* CuCrOCl2 (space group C2/c): PBE magnetic moment per atom 0.6 μB per atom
* BaMgTiO4 (space group P6_3): r²SCAN magnetic moment per atom 0.0 μB per atom
* PbSnF6 (space group R-3): HSE06 magnetic moment per atom 0.0 μB per atom
* orthorhombic SrSnO3 (space group Pnma): r2SCAN+rVV10 magnetic moment per atom 0.0 μB per atom
* NaCo2S2 (space group I4/mmm): r²SCAN magnetic moment per atom 0.0 μB per atom
* NbMn2As (space group Fm-3m): PBE magnetic moment per atom 0.0 μB per atom
* CsMoF6 (space group P-1): r2SCAN+U (remark: the magnetic order is undecided) magnetic moment per atom 0.1 μB per atom
* LuPaIr2 (space group C2/m): PBEsol magnetic moment per atom 0.0 μB per atom
* GdHfN2 (space group R-3m): r²SCAN magnetic moment per atom 0.0 μB per atom
* Co2PtS3 (space group P-4m2): r2SCAN+rVV10 magnetic moment per atom 0.0 μB per atom
* MgRh2As (space group Fm-3m): r2SCAN+rVV10 magnetic moment per atom 0.2 μB per atom
* MoO3 (space group Cmcm): r²SCAN magnetic moment per atom 0.0 μB per atom
* HgZnTe2 (space group P-4m2): r²SCAN magnetic moment per atom 0.0 μB per atom
* La2Os2Ir3B4 (space group Fmmm): PBE magnetic moment per atom 0.0 μB per atom
* Mn4Co2Si3 (space group Amm2): r²SCAN magnetic moment per atom 1.6 μB per atom
* wurtz-stannite Cu2CdSiS4: r²SCAN magnetic moment per atom 0.0 μB per atom
* Mo2IrB2 (space group Pnnm): PBE magnetic moment per atom 0.0 μB per atom
* antifluorite Rb2O: r2SCAN+U+rVV10 magnetic moment per atom 0.0 μB per atom
* Cu3Mn5O12 (space group Immm): r²SCAN magnetic moment per atom 0.7 μB per atom
* marcasite-type RuTe2: r²SCAN magnetic moment per atom 0.0 μB per atom
* (C2H6O)(Cl2) (space group C2/c): r2SCAN+D4 magnetic moment per atom 0.0 μB per atom
* MgRu2Si2 (space group I4/mmm): r²SCAN magnetic moment per atom 0.0 μB per atom
* TcMnRh2 (space group Pmma): PBEsol magnetic moment per atom 0.0 μB per atom
* BaHg2As2 (space group P-3m1): PBE magnetic moment per atom 0.0 μB per atom
* Ba3MnFe2O9 (space group P-6m2): r²SCAN magnetic moment per atom 0.0 μB per atom
* Ta2CTe2 (space group P-3m1): r2SCAN+rVV10 magnetic moment per atom 0.0 μB per atom
* Fe2Hg3Se2 (space group I4/mmm): r²SCAN magnetic moment per atom 0.0 μB per atom
* Ra2Bi4O7I2 (space group P1): r2SCAN+rVV10 magnetic moment per atom 0.0 μB per atom
* Li2ZnB2O5 (space group P2_1/c): HSE06 magnetic moment per atom 0.0 μB per atom
* Cs2TeO4 (space group Pnma): r²SCAN magnetic moment per atom 0.0 μB per atom
* Pb(BF4)2 (space group C2): r2SCAN+rVV10 magnetic moment per atom 0.0 μB per atom
* LiSi2N3 (space group Cmc2_1): HSE06 magnetic moment per atom 0.0 μB per atom